PET-OMAD-S (machine-learned potential) run on monoclinic In2ScYN4 [Cm, #8] finished: G_VRH = 97.66 GPa, Young's modulus (Voigt–Reuss–Hill average) = 246.2 GPa, Poisson's ratio (Hill) = 0.260, isotropic aggregate VP = 6.619 km/s, aggregate shear-wave velocity VS = 3.768 km/s, Debye temperature derived from elastic moduli = 535.0 K